DFT results

* CsLi$_{2}$Cl$_{3}$ (cesium lithium chloride) [Cmcm], Cd substitutional on Li, 1 out of 8: SevenNet-0 (machine-learned potential) (remark: doubtful: it relaxed to a cell whose proportions differ from the given one's by over 8%) substitutional energy 2.4 eV
* TaC (tantalum carbide) [P6$_{3}$mc], neutral C self-interstitial, simulation box of 36 atoms: r²SCAN DOS within ~0.4 eV of E$_{F}$ 0.349 states/eV per atom
* Sn$_{5}$C$_{4}$Ge [I$\bar{4}$]: PET-OMat-S+D3(BJ) (machine-learned potential) G$_{H}$ 67.14 GPa, VRH-averaged elastic modulus E 164.8 GPa, elastic stiffness coefficient c$_{11}$ 175.7 GPa, elastic stiffness coefficient c$_{12}$ 54.97 GPa, elastic stiffness coefficient c$_{13}$ 71.31 GPa, elastic stiffness coefficient c$_{33}$ 160.5 GPa
* HfTiS$_{2}$Se$_{2}$ [Pm], Bi substitutional on Se (next to 1 Hf and 2 Ti), 1 out of 8: PET-OMAD-S (machine-learned potential) (remark: doubtful: it includes the strain energy of another functional's geometry) substitutional energy 2.1 eV
* InGaAsSb [Pm], neutral In vacancy (site 3 of 3), 24-atom cell, from the pure elements: PBE+D4 (remark: doubtful: it includes the strain energy of another functional's geometry) E$_{form}$ 2.1 eV
* PtNiSi$_{2}$ (platinum nickel silicide) [Pmc2$_{1}$]: SevenNet-l3i5 (machine-learned potential) atomic volume 14 Å^3/atom
* Nb$_{2}$ZrTiO$_{8}$ (niobium zirconium titanium oxide) [Pm]: GGA-PBEsol DOS within ~0.4 eV of E$_{F}$ 0.455 states/eV per atom, spin polarization near the Fermi level 31.48 %, maximum local spin moment 0.381 μ_B
* TiGeO$_{4}$ [Cmmm], (010) facet, 9.6 Å slab: HSE calculated VBM–CBM gap 2.3 eV
* rutile WO$_{2}$ [P4$_{2}$/mnm], (100) facet, 10.0 Å slab: AM05 surface energy σ 1.7 J/m2
* InGaS$_{2}$ (indium gallium sulfide) [R3m]: DFT-LDA calculated direct band gap 0.661 eV
* BiGaO$_{3}$ (bismuth gallium oxide) [R3c], (11$\bar{2}$0) facet, 11.0 Å slab: HSE06@PBE calculated direct band gap 3.598 eV
* GeBiInTe$_{4}$ [R3m], 2D sheet, thickness 1 layer: rev-vdW-DF2 (remark: doubtful: the gap is so narrow that the bands may be crossed or inverted) calculated VBM–CBM gap 0.1 eV